DFT results

* Si–Si bond cleavage in the silicon cluster model SiH2(SiH3)-SiH3 by HF with HCl in aqueous solution, 3 more waters included explicitly, 1 mol dm⁻³ etchant with its components already associated, proceeds directly with no adduct: DLPNO-CCSD(T)/CBS//B3LYP-D4 plus ωB97M-V/SMD solvation (remark: this method missed its lab check) Gibbs free energy of activation ΔG‡ at 25 °C for the greatest climb from the reactants or any previously reached minimum 143.9 kJ/mol, log10 of the reaction rate per bond in 1/s from the Eyring equation at 25 °C with the preassociated etchant complex at 1 M -12.4
* H3O⁺-assisted cleavage of the Si-O bond in the HSQ model cluster SiH2(OSiH3)-OSiH3 by aqueous HF, associative reaction path, 1 M etchant as a preformed complex, 3 added explicit waters: ωB97M-V/SMD//B3LYP-D4 (remark: this method missed its lab check) Gibbs free energy of activation ΔG‡ at 25 °C for the greatest climb from the reactants or any previously reached minimum 65.6 kJ/mol, log10 of the reaction rate per bond in 1/s from the Eyring equation at 25 °C with the preassociated etchant complex at 1 M 1.3
* NH3-aided reaction of Si(NH2)3-NHSiH3 (SiN cluster model) with liquid water to break the Si-N bond, with 3 extra explicit water molecules and 1 M etchant, via an associative route: ωB97M-V/SMD//B3LYP-D4 (remark: this method missed its lab check; ωB97M-V's Si-N barriers are far below those from measured etch rates) Gibbs free energy of activation ΔG‡ at 25 °C for the greatest climb from the reactants or any previously reached minimum 69.9 kJ/mol, base-10 logarithm of the per-bond Eyring rate in s⁻¹ at 25 °C and an etchant concentration of 1 mol L⁻¹ 0.5, log_10 of the per-bond second-order Eyring rate constant (M⁻¹ s⁻¹) at 25 °C in the dilute limit 0.5
* aqueous-phase HF attack that cleaves the Al–O bond of the Al-silicate model cluster Al(OH)2(H2O)-OSi(OH)3, 3 additional explicit water molecules, 1 M etchant, pathway in which the metal first binds the incoming group: DLPNO-CCSD(T)/CBS//B3LYP-D4 plus ωB97M-V/SMD solvation (remark: this method missed its lab check; the metal has fewer neighbors than in many solids, so may react far more easily than its film; the metal may hold too few waters; ωB97M-V's barriers on metals are below measured ones; forms with a further bridge, which can be much lower, were left out) Gibbs free energy of activation ΔG‡ at 25 °C for the greatest climb from the reactants or any previously reached minimum 46.3 kJ/mol, base-10 logarithm of the per-bond Eyring rate in s⁻¹ at 25 °C and an etchant concentration of 1 mol L⁻¹ 4.7
* aqueous-phase Hf–O bond scission in the HfO2 cluster model Hf(OH)3-OHf(OH)3 by CH3COOH, 3 additional explicit water molecules, 1 M etchant, pathway in which the metal first binds the incoming group: r2SCAN-D4/SMD//B3LYP-D4 (remark: this method missed its lab check; the metal has fewer neighbors than in many solids, so may react far more easily than its film; the metal may hold too few waters; ωB97M-V's barriers on metals are below measured ones; forms with a further bridge, which can be much lower, were left out) Gibbs free energy of activation ΔG‡ at 25 °C for the greatest climb from the reactants or any previously reached minimum 47.0 kJ/mol, base-10 logarithm of the per-bond Eyring rate in s⁻¹ at 25 °C and an etchant concentration of 1 mol L⁻¹ 4.6
* the aqueous cleavage of the Si-O bond of Si(OH)3-OSiF3 (a cluster model of SiO2) by OH⁻, 3 further explicit waters, etchant at 1 mol/L, an alternative to the lowest path found, associative path: r2SCAN-D4/SMD//B3LYP-D4 (remark: this method missed its lab check) Gibbs free energy of activation ΔG‡ at 25 °C for the greatest climb from the reactants or any previously reached minimum 60.7 kJ/mol
* Si(NH2)-NH + HF/H3O⁺ reaction (aq, Si–N cleavage, corner site of the Si4(NH)6 cage model of silicon nitride, other corners bearing H), 3 more waters included explicitly, 1 mol dm⁻³ etchant with its components already associated, proceeds directly with no adduct: LC-ωPBE-D3(BJ)/SMD//B3LYP-D4 (remark: this method missed its lab check; ωB97M-V's Si-N barriers are far below those from measured etch rates) Gibbs free energy of activation ΔG‡ at 25 °C for the greatest climb from the reactants or any previously reached minimum 16.1 kJ/mol, log10 of the reaction rate per bond in 1/s from the Eyring equation at 25 °C with the preassociated etchant complex at 1 M 10.0
* Si-N bond-breaking reaction in wet etching of silicon nitride by aqueous F⁻ (cluster model SiF3-NHSiH3), 1 further explicit water, etchant at 1 mol/L, an alternative to the lowest path found, associative path: ωB97M-V/C-PCM//B3LYP-D4 (remark: this method missed its lab check; with so few waters the separated reactants lie too high, so the etchant seems too reactive; ωB97M-V's Si-N barriers are far below those from measured etch rates) Gibbs free energy of activation ΔG‡ at 25 °C for the greatest climb from the reactants or any previously reached minimum 83.7 kJ/mol
* the aqueous cleavage of the Si-N bond of Si(NH2)3-NHCH3 (a cluster model of SiCN) by water, 3 further explicit waters, in pure water, associative path: DLPNO-CCSD(T)/CBS//B3LYP-D4 plus ωB97M-V/SMD solvation (remark: this method missed its lab check; ωB97M-V's Si-N barriers are far below those from measured etch rates) Gibbs free energy of activation ΔG‡ at 25 °C for the greatest climb from the reactants or any previously reached minimum 70.5 kJ/mol, log10 of the Eyring rate constant per bond (s⁻¹) in pure water at 25 °C 0.4
* Sn(OH)3–OSn(OH)3 + H3O⁺(aq) (Sn–O acid hydrolysis, SnO2 cluster model), 1 further explicit water, etchant at 1 mol/L, hydrolysis: ωB97M-V/C-PCM//B3LYP-D4 (remark: this method missed its lab check; the metal has fewer neighbors than in many solids, so may react far more easily than its film; the metal may hold too few waters; with so few waters the separated reactants lie too high, so the etchant seems too reactive; ωB97M-V's barriers on metals are below measured ones; forms with a further bridge, which can be much lower, were left out) Gibbs free energy of activation ΔG‡ at 25 °C for the greatest climb from the reactants or any previously reached minimum 53.8 kJ/mol, base-10 logarithm of the per-bond Eyring rate in s⁻¹ at 25 °C and an etchant concentration of 1 mol L⁻¹ 3.4
* Ge–H bond rupture in aqueous medium with F⁻ as the etching species (SiGe represented by the cluster Ge(SiH3)2F–H), with 3 extra explicit water molecules and 1 M etchant, via an associative route: PBE0-D3(BJ)/SMD//B3LYP-D4 (remark: this method missed its lab check; ωB97M-V's barriers for Ge and SiGe are far above those from measured etch rates) Gibbs free energy of activation ΔG‡ at 25 °C for the greatest climb from the reactants or any previously reached minimum 143.9 kJ/mol, base-10 logarithm of the per-bond Eyring rate in s⁻¹ at 25 °C and an etchant concentration of 1 mol L⁻¹ -12.4
* water attack on a Si(OH)3-CH2CH2SiH3 cluster representing SiC or SiCO with Si–C bond rupture in aqueous medium, 3 further explicit waters, in pure water, an alternative to the lowest path found, dissociative path: ωB97M-V/C-PCM//B3LYP-D4 (remark: this method missed its lab check) Gibbs free energy of activation ΔG‡ at 25 °C for the greatest climb from the reactants or any previously reached minimum 219.2 kJ/mol
* Ge(SiH3)F2-H + H2O2 reaction (aqueous Ge-H oxidation, cluster model of SiGe), stepwise oxidative pathway, 1 M etchant, 3 added explicit waters: ωB97M-V/SMD//B3LYP-D4 (remark: this method missed its lab check; probably too high, as this functional overestimates saddles with a long O-O bond; ωB97M-V's barriers for Ge and SiGe are far above those from measured etch rates) Gibbs free energy of activation ΔG‡ at 25 °C for the greatest climb from the reactants or any previously reached minimum 131.4 kJ/mol, base-10 logarithm of the per-bond Eyring rate in s⁻¹ at 25 °C and an etchant concentration of 1 mol L⁻¹ -10.2, log_10 of the per-bond second-order Eyring rate constant (M⁻¹ s⁻¹) at 25 °C in the dilute limit -10.2
* Si-N cleavage by F⁻(aq) + NH4⁺(aq) in Si(NH2)3-NH2 (SiN cluster model), 3 additional explicit water molecules, 1 M preassociated etchant, alternative associative pathway, not the lowest path found: DLPNO-CCSD(T)/CBS//B3LYP-D4 plus ωB97M-V/SMD solvation (remark: this method missed its lab check; ωB97M-V's Si-N barriers are far below those from measured etch rates) Gibbs free energy of activation ΔG‡ at 25 °C for the greatest climb from the reactants or any previously reached minimum 47.0 kJ/mol
* WO2(OH)–OWO2OH + H2O (aqueous W–O cleavage assisted by NH3, WO3 cluster model), 1 M etchant, +3 explicit H2O, hydrolytic cleavage: ωB97M-V/SMD//B3LYP-D4 (remark: this method missed its lab check; the metal has fewer neighbors than in many solids, so may react far more easily than its film; the metal may hold too few waters; ωB97M-V's barriers on metals are below measured ones; forms with a further bridge, which can be much lower, were left out) Gibbs free energy of activation ΔG‡ at 25 °C for the greatest climb from the reactants or any previously reached minimum 55.1 kJ/mol, base-10 logarithm of the per-bond Eyring rate in s⁻¹ at 25 °C and an etchant concentration of 1 mol L⁻¹ 3.1
* splitting of Si(CH3)(OH)2–OSi(OH)3 (a cluster mimicking low-k organosilica) at the Si–O bond by HF under aqueous conditions, with 3 extra explicit water molecules and 1 M etchant, via an associative route: LC-ωPBE-D3(BJ)/SMD//B3LYP-D4 (remark: this method missed its lab check) Gibbs free energy of activation ΔG‡ at 25 °C for the greatest climb from the reactants or any previously reached minimum 76.5 kJ/mol, base-10 logarithm of the per-bond Eyring rate in s⁻¹ at 25 °C and an etchant concentration of 1 mol L⁻¹ -0.6
* the aqueous cleavage of the Ge-H bond of GeH(GeH3)2-H (a cluster model of germanium) by HF, 3 further explicit waters, etchant at 1 mol/L, direct path with no adduct: DLPNO-CCSD(T)/CBS//B3LYP-D4 plus ωB97M-V/SMD solvation (remark: this method missed its lab check; ωB97M-V's barriers for Ge and SiGe are far above those from measured etch rates) Gibbs free energy of activation ΔG‡ at 25 °C for the greatest climb from the reactants or any previously reached minimum 168.3 kJ/mol, base-10 logarithm of the per-bond Eyring rate in s⁻¹ at 25 °C and an etchant concentration of 1 mol L⁻¹ -16.7
* the aqueous cleavage of the Si-N bond of Si(NH2)3-N(SiH3)2 (a cluster model of silicon nitride) by water, 3 further explicit waters, in pure water, associative path: ωB97M-V/SMD//B3LYP-D4 (remark: this method missed its lab check; probably overstates the barrier, as another protonated group would leave first; ωB97M-V's Si-N barriers are far below those from measured etch rates) Δ‡G at 25 °C (greatest increase from the reactants or any preceding local minimum, counting those off the path) 89.5 kJ/mol, log10 of the Eyring rate constant per bond (s⁻¹) in pure water at 25 °C -2.9
* HF2⁻-induced splitting of Sn(OH)3-OSn(OH)3 (SnO2 model cluster) at its Sn–O bond under aqueous conditions, no further explicit waters, etchant at 1 mol/L, a path on which the metal first binds the new group: LC-ωPBE-D3(BJ)/SMD//B3LYP-D4 (remark: this method missed its lab check; the metal has fewer neighbors than in many solids, so may react far more easily than its film; the metal may hold too few waters; with so few waters the separated reactants lie too high, so the etchant seems too reactive; ωB97M-V's barriers on metals are below measured ones; forms with a further bridge, which can be much lower, were left out) Δ‡G at 25 °C (greatest increase from the reactants or any preceding local minimum, counting those off the path) 107.1 kJ/mol, base-10 logarithm of the per-bond Eyring rate in s⁻¹ at 25 °C and an etchant concentration of 1 mol L⁻¹ -6.0
* aqueous cleavage of the In-O bond of In(OH)2(H2O)-OGa(OH)2(H2O) (a cluster model of an oxide of In, Ga, Zn or Sn, such as IGZO or ITO) by HF, 3 additional explicit water molecules, 1 M etchant, pathway in which the metal first binds the incoming group: PBE0-D3(BJ)/SMD//B3LYP-D4 (remark: this method missed its lab check; the metal has fewer neighbors than in many solids, so may react far more easily than its film; the metal may hold too few waters; ωB97M-V's barriers on metals are below measured ones; forms with a further bridge, which can be much lower, were left out) Gibbs free energy of activation ΔG‡ at 25 °C for the greatest climb from the reactants or any previously reached minimum 40.7 kJ/mol, base-10 logarithm of the per-bond Eyring rate in s⁻¹ at 25 °C and an etchant concentration of 1 mol L⁻¹ 5.7
* aqueous Si–O bond cleavage in the low-k SiCOH model cluster Si(CH3)3–OSiH3 by H2O with the assistance of ethylenediamine, with 3 extra explicit water molecules and 1 M etchant, via an associative route: PBE0-D3(BJ)/SMD//B3LYP-D4 (remark: this method missed its lab check) Gibbs free energy of activation ΔG‡ at 25 °C for the greatest climb from the reactants or any previously reached minimum 90.7 kJ/mol, base-10 logarithm of the per-bond Eyring rate in s⁻¹ at 25 °C and an etchant concentration of 1 mol L⁻¹ -3.1
* aqueous cleavage of the P-O bond of [PH(O)2-OPH(O)2]²⁻ by water, 3 additional explicit water molecules, pure water, associative mechanism: DLPNO-CCSD(T)/CBS//B3LYP-D4 plus ωB97M-V/SMD solvation (remark: this method missed its lab check; continuum solvation is poor at so high a charge) Gibbs free energy of activation ΔG‡ at 25 °C for the greatest climb from the reactants or any previously reached minimum 134.4 kJ/mol, log10 of the Eyring rate constant per bond (s⁻¹) in pure water at 25 °C -10.7
* H2SO5 oxidation of the Si–H bond of the Si model cluster Si(SiH3)3–H in water, 1 mol dm⁻³ preassociated etchant, 3 further water molecules treated explicitly, oxidation in one elementary step: PBE0-D3(BJ)/SMD//B3LYP-D4 (remark: this method missed its lab check; B3LYP-D4 and ωB97M-V disagree, so the saddle may be misplaced) Gibbs free energy of activation ΔG‡ at 25 °C for the greatest climb from the reactants or any previously reached minimum 108.4 kJ/mol, log10 of the reaction rate per bond in 1/s from the Eyring equation at 25 °C with the preassociated etchant complex at 1 M -6.2
* Si–N bond cleavage by aqueous OH⁻ in the silicon nitride cluster model Si(NH2)2(OH)-NHSiH3, with 3 extra explicit water molecules and 1 M etchant, via an associative route: ωB97M-V/C-PCM//B3LYP-D4 (remark: this method missed its lab check; ωB97M-V's Si-N barriers are far below those from measured etch rates) Gibbs free energy of activation ΔG‡ at 25 °C for the greatest climb from the reactants or any previously reached minimum 61.3 kJ/mol, base-10 logarithm of the per-bond Eyring rate in s⁻¹ at 25 °C and an etchant concentration of 1 mol L⁻¹ 2.1